Calculated properties

MACE-MPA-0 (machine-learned potential) run on BaCa3Sb2O in I4mm finished: Voigt–Reuss–Hill shear modulus = 24.62 GPa, isotropic Young's modulus in the Voigt–Reuss–Hill (VRH) scheme = 61.29 GPa, single-crystal elastic constant C11 = 78.61 GPa, single-crystal elastic constant C12 = 30.91 GPa, single-crystal elastic constant C13 = 20.89 GPa, single-crystal elastic constant C33 = 61.91 GPa
PBEsol run on Fe4PtNi3 (11-20) in R3m, film thickness 5.1 Å (remark: doubtful: the cells may differ in a second way, such as a distortion that only some of them made, so their differences needn't come from the stated change) finished: maximum atom-resolved spin moment = 3.003 μ_B